Calculated properties

When ordered Hf0.25Zr0.5Ti0.25N (space group Cm, #8) is calculated with DFT (LDA) (remark: doubtful: it includes the strain energy of another functional's geometry), the relative energy vs. the Pmm2 ordering with 62% heteroatomic pairs is -4.791 meV per atom.